When the initial uptake of HfCl4 after the inhibitor acetic acid (100 Pa; a layer with a one-molecule gap in each cell wherever it stays, which leaves SiOCH with none) on bare Cu(111) versus methylated amorphous SiO2 (a model of SiOCH), with 2.8 Si-CH3 and 1.4 OH per nm² (precursor at 10 Pa) is calculated with transition-state theory on rev-vdW-DF2//r²SCAN+rVV10 (no better than guessing on published processes) (remark: this method missed its lab check on sticking probabilities; first steps on ideal surfaces, not a film's selectivity; one patch of a glass that a learned potential made; the slab may have a lower form; this approach missed its lab check on selectivity; uptake on Cu(111) is rough), the log10 of the uptake rate on Cu(111) over that on SiOCH (150 °C) is 1.5 and the log10 of the uptake rate on Cu(111) over that on SiOCH (250 °C) is 2.0.